First-principles data

With PBEsol+DMFT, we obtain for Ni5Ge in Cmmm a maximum long-time d-shell magnetic moment in the paramagnetic phase of 0.178 μB, a largest instantaneous d-shell magnetic moment of 1.021 μB and a mass enhancement m*/m of 1.752.

With PBEsol+DMFT, we obtain for TaWTi2Si4 in Pmm2 a maximum long-time d-shell magnetic moment in the paramagnetic phase of 0.124 μB, a largest instantaneous d-shell magnetic moment of 1.653 μB and a mass enhancement m*/m of 1.085.

Calculations on MnCo2Sn3 in Cmmm with PBEsol+DMFT yield a maximum long-time d-shell magnetic moment in the paramagnetic phase of 3.017 μB and a largest instantaneous d-shell magnetic moment of 3.257 μB.

With PBEsol+DMFT, we obtain for PtPdGe4 in P4/mmm a maximum long-time d-shell magnetic moment in the paramagnetic phase of 0.014 μB, a largest instantaneous d-shell magnetic moment of 0.789 μB and a mass enhancement m*/m of 1.004.

Calculations on Re2MoS4Se2 in P-6m2 with PBEsol+DMFT yield a maximum long-time d-shell magnetic moment in the paramagnetic phase of 0.057 μB, a largest instantaneous d-shell magnetic moment of 1.768 μB and a mass enhancement m*/m of 1.004.

With PBEsol+DMFT, we obtain for Cr2CuRuNi2Ga2 in C222 (remark: not the ground state) a maximum long-time d-shell magnetic moment in the paramagnetic phase of 2.626 μB and a largest instantaneous d-shell magnetic moment of 3.113 μB.

Calculations on Ru2NiAl3 in Cmmm with PBEsol+DMFT yield a maximum long-time d-shell magnetic moment in the paramagnetic phase of 0.011 μB, a largest instantaneous d-shell magnetic moment of 1.352 μB and a mass enhancement m*/m of 1.130.

With PBEsol+DMFT, we obtain for PdAlO2 in R-3m a maximum long-time d-shell magnetic moment in the paramagnetic phase of 0.064 μB, a largest instantaneous d-shell magnetic moment of 0.878 μB and a mass enhancement m*/m of 1.231.

Calculations on LiYRhSb in F-43m with PBEsol+DMFT yield a maximum long-time d-shell magnetic moment in the paramagnetic phase of 0.000 μB and a largest instantaneous d-shell magnetic moment of 1.136 μB.

Calculations on gamma′-Co4N (+1.5% biaxial strain in the (111) plane) with PBEsol+DMFT yield a maximum long-time d-shell magnetic moment in the paramagnetic phase of 1.734 μB and a largest instantaneous d-shell magnetic moment of 1.925 μB.

With PBEsol+DMFT, we obtain for L12-ordered CrPt3 a maximum long-time d-shell magnetic moment in the paramagnetic phase of 3.533 μB and a largest instantaneous d-shell magnetic moment of 3.774 μB.

Calculations on Ti2ZnSn in I4/mmm with PBEsol+DMFT yield a maximum long-time d-shell magnetic moment in the paramagnetic phase of 0.327 μB, a largest instantaneous d-shell magnetic moment of 1.704 μB and a mass enhancement m*/m of 1.363.

Calculations on Pb2Fe2OS2F2 in I4/mmm with PBEsol+DMFT yield a maximum long-time d-shell magnetic moment in the paramagnetic phase of 3.775 μB and a largest instantaneous d-shell magnetic moment of 3.809 μB.

Calculations on ScTiAl6 in Fm-3m with PBEsol+DMFT yield a maximum long-time d-shell magnetic moment in the paramagnetic phase of 0.134 μB, a largest instantaneous d-shell magnetic moment of 1.661 μB and a mass enhancement m*/m of 1.076.

With PBEsol+DMFT, we obtain for Ni2Co3 in R-3m a maximum long-time d-shell magnetic moment in the paramagnetic phase of 0.925 μB, a largest instantaneous d-shell magnetic moment of 1.651 μB and a mass enhancement m*/m of 2.296.

Calculations on Ni3In2Se2 in R-3m (at 16 GPa) with PBEsol+DMFT yield a maximum long-time d-shell magnetic moment in the paramagnetic phase of 0.054 μB, a largest instantaneous d-shell magnetic moment of 0.963 μB and a mass enhancement m*/m of 1.222.